- Zr2Ag2GaAl (P-6m2): PBEsol density of states within about 0.2 eV of the Fermi level 0.773 states/eV per atom, shear modulus (Hill average) 56.87 GPa, Young's modulus (Hill average) 147.1 GPa, elastic constant C11 225.6 GPa, elastic constant C12 81.69 GPa, elastic constant C13 86.94 GPa
- SbSO (I4/mmm): MACE-MPA-0 (machine-learned potential) highest zone-centre vibration of the computed cell 492.5 cm⁻¹
- La2CoNiSe6 (R-3): AM05 density of states within about 0.4 eV of the Fermi level 0.639 states/eV per atom
- CdI2-type hafnium diselenide, under uniaxial strain of +1.6% in the [1-100] direction, other dimensions fixed: LDA (remark: without LO-TO splitting) highest zone-center phonon 217 cm⁻¹
- FeIr7 (Fm-3m), under 20 GPa: SevenNet-l3i5 (machine-learned potential) (remark: not the ground state; without LO-TO splitting) highest zone-center phonon 220 cm⁻¹
- Cs2KMoF6 (Fm-3m): Hartree-Fock magnetic moment 0.3 μB per atom
- Al2Te5 (Cmc2_1): HSE06+D3 lowest optical phonon at the zone centre (negative if imaginary) 11.60 cm⁻¹
- W2Co (Cmmm): BLYP (remark: doubtful: it includes the strain energy of another functional's geometry) formation energy 0.2 eV per atom
- SrMgPd2Zn2 (P-3m1): PET-OMat-S (machine-learned potential) (remark: without LO-TO splitting) highest zone-center phonon 226 cm⁻¹
- Sc3IrGa2Al3 (P-62m): r2SCAN density of states within about 0.2 eV of the Fermi level 0.324 states/eV per atom
- FeRu3Cu2Al6 (I4mm): PET-OMat-S (machine-learned potential) transverse speed of sound in a polycrystal 3.628 km/s, elastic Debye temperature 507.9 K
- HgCdSSe (R3m): LDA formation energy -0.4 eV per atom